Computed values

crystal; symmetry; system; theory; remark; result; observed
Pt5Mn; Cmmm; -; AM05; doubtful: it includes the strain energy of another functional's geometry; formation energy per atom -0.2 eV/atom; -
Hf3TaCN3; Pmmm; -; HSE06 hybrid DFT; -; ΘD (elastic) 526.0 K; -
Ga3Ni3RuFe2Mn3; Imm2; -; r2SCAN+rVV10; -; net magnetic moment μ 1.0 μB/atom; -
Ti4O2PSe; P-6m2; in the unit cell of Ti4C2PSe; r2SCAN meta-GGA; -; "nearest-neighbor distance averaged over all atoms 2.261 Å; average distance from the O site to its 6 nearest neighbors 2.161 Å"; -
PtAlO2; R-3m; -; BEEF-vdW; -; ΘD (elastic) 497.6 K; -
Fe2VNbSb2; P-4m2; -; GGA-PBEsol; -; "κl,avg (300 K) 17.95 W m-1 K-1; 300 K lattice thermal conductivity (LTC) transverse to the c axis 18.91 W m-1 K-1; phonon thermal conductivity along the c-axis at 300 K 16.03 W m-1 K-1; average κL at 300 K (isotopically pure) 18.07 W m-1 K-1"; -
AlCoVLi; F-43m; -; PET-OMat-S (machine-learned potential); -; lowest zone-center optical phonon frequency (negative if imaginary) 232.8 cm⁻¹; -
Ba2TlVO6; Fm-3m; -; GGA-PBEsol; doubtful; harmonic mean of the directional hole effective masses 1.405 m_e; -
MoMn2Al; Fm-3m; -; PBEsol+SOC; doubtful; "density of electronic states g(E) within roughly 0.2 eV on either side of the Fermi level 1.477 states/eV per atom; highest spin moment of any atom 2.522 Bohr magnetons; largest absolute orbital contribution to an atom's magnetic moment 0.027 Bohr magnetons"; -
Ag3YGe; P4mm; -; HSE06 hybrid DFT; -; formation energy per atom -0.3 eV/atom; -
CrVMoTaC2; P4mm; under uniaxial strain of -1% in the [110] direction; HSE06 hybrid DFT; -; computed Eg 0.0 eV; -
CsI3; R-3m; -; MACE-MPA-0 (machine-learned potential); -; formation energy per atom -1.0 eV/atom; CsI3 (orthorhombic, Pnma): formation enthalpy = -361 kJ/mol
PbRbI3; I4/mcm; -; DD-r2SCANH; -; computed Eg 2.8 eV; -
CaInVF6; P312; -0.75% uniaxial strain along [0001]; HSEsol; without LO-TO splitting; highest phonon wavenumber at q = 0 (without LO–TO splitting) 517 cm⁻¹; -
Pt2HfS6; C2/m; -; SCAN+rVV10; -; atomic volume 20 Å^3/atom; -
HfSr2S4; Pbam; under uniaxial strain of +1% in the [010] direction; GW (G0W0 from HSE06); -; computed smallest valence-to-conduction band gap at the same k-point 2.976 eV; -